First-principles data

diffusion of the As interstitial or interstitialcy along the Σ19 (331)[1-10] symmetric tilt grain boundary in diamond-cubic Si (charge 0) was studied in GGA-PBEsol (remark: not checked against measurements), where its energy of the segregated defect minus that of the same defect in bulk Si equals -1.59 eV.